{"formula": "Fd-3m Ge(100) on I41/amd Mg2NF(001)", "xc": "r2SCAN+rVV10 with HSE06 band edges", "valence band offset Ev(Ge) − Ev(Mg₂NF) [eV]": 2.82, "conduction band offset Ec(Ge) − Ec(Mg₂NF) [eV]": -0.181}
{"formula": "Fm-3m AgCl(100) on P-3m1 SnSe2(0001), fit 2", "xc": "r2SCAN+rVV10", "W_sep [J/m2]": 0.402, "minimum distance across the interface d_min [angstrom]": 2.87, "interface dipole potential [eV]": 0.309}